Within Stillinger-Weber (force field), Zn5SeTe4 (I-4) is found to have a softest optical mode frequency at q = 0 (negative if unstable) of 82.37 cm^-1.

Within TPSS, Sn2S3Se (P-1) (remark: doubtful: it includes the strain energy of another functional's geometry) is found to have a configurational energy (Cm ordering taken as zero) of -2.340 meV per atom.

Within rVV10, TaNb2Se6H3 (Cm) (Cm order with 33% unlike pairs) is found to have a cell volume per atom of 17.4 A^3/atom.

In2Sc3YN6 (Amm2) (-3.6% biaxial strain parallel to (001), zero out-of-plane strain) was studied in DFT (PBEsol) (remark: doubtful), where its CBM effective mass equals 0.33 m₀.

Within DFT (PBEsol), AlO (Imm2) is found to have a computed minimum direct band gap of 2.387 eV.

Within vdW-DF-C09, PbPdS2Te (C2/m) (remark: doubtful: the gap is so narrow that the bands may be inverted) is found to have a direction-averaged hole mass mh (harmonic mean) of 0.924 m₀.

Ga2InTe4 (Pm) was studied in rev-vdW-DF2, where its mean density of states in a window of roughly ±0.4 eV centred on EF equals 0.220 states/eV per atom.

Within DFT (PBEsol), ZrAgAl (P-62m) is found to have a mean density of states in a window of roughly ±0.2 eV centred on EF of 0.419 states/eV per atom, a Hill shear modulus of 55.90 GPa, a modulus of elasticity (Hill average) of 145.8 GPa, a second-order elastic constant C11 of 186.4 GPa, a second-order elastic constant C12 of 82.50 GPa and a second-order elastic constant C13 of 101.6 GPa.

Within r2SCAN meta-GGA, LiAu8 (I4/mmm) (lattice parameters set to Pt8Li values) is found to have a K0 of 286 GPa.

Within mBEEF, NbMoAl6 (P4/mmm) is found to have a cell volume per atom of 15.1 A^3/atom.

In4SiO8 (C2/m) was studied in mBJ (remark: doubtful), where its direction-averaged hole mass mh (harmonic mean) equals 6.668 m₀.

Within DFT (PBEsol), Au3CoIn2 (P3m1) is found to have a magnetization M of 0.24 μB/atom.

Within r2SCAN meta-GGA, SrAsF (Cmcm) (remark: doubtful: the k-mesh, or the interpolation on it, may be too coarse) is found to have a mean density of states in a window of roughly ±0.2 eV centred on EF of 0.133 states/eV per atom.

Within DFT (PBEsol), MnLuOTe2 (C2/m) (lattice parameters set to LaMnOTe2 values) is found to have a mean nearest-neighbour distance of 2.446 Å and an average nearest-neighbor distance at the 3-coordinate Lu site of 2.218 Å.

KMnF2Cl2 (P4/mmm) was studied in vdW-DF-cx, where its magnetization M equals 0.67 μB/atom.

TaW2Mo5 (P42/mmc) was studied in HSE06 hybrid DFT, where its computed band gap Eg equals 0.00 eV.

Within HSE06 hybrid DFT, BaMgIn3 (I-4m2) (at 2 GPa) is found to have a computed band gap Eg of 0.00 eV.

TiO3 (Cmcm) was studied in r²SCAN+D3(BJ), where its computed band gap Eg equals 2.66 eV.

Within AM05, Al2B6N5P3 (P3m1) is found to have a computed band gap Eg of 0.18 eV.

Within GW (G₀W₀@r²SCAN), C10H12N2 (Cc) (under 1 GPa) is found to have a computed minimum direct band gap of 5.009 eV.

Within MACE-MPA-0 (machine-learned potential), Bi2Pb5OSe (P4/mmm) (remark: without LO-TO splitting) is found to have a top zone-centre optical mode of 178 cm^-1.

In2Ca6O (Fm-3m) was studied in r2SCAN meta-GGA, where its lattice parameter a equals 9.955 Å, its density ρ equals 3.273 g/cc, its mean nearest-neighbour distance equals 2.657 Å, its shortest center-to-vertex distance in the Ca coordination polyhedron equals 2.410 Å and its maximum distance from Ca to its first-shell neighbors equals 2.410 Å.

Within TASK, GaAl3Zn2Te8 (C2) is found to have a computed band gap Eg of 2.26 eV.

La2Pt3Ag3 (Amm2) (+2.4% biaxial strain in the (001) plane) was studied in DFT (PBEsol), where its mean density of states in a window of roughly ±0.2 eV centred on EF equals 0.502 states/eV per atom, its strain energy per atom equals 9.118 meV per atom and its ⟨σ∥⟩ (tension positive) equals 2.531 GPa.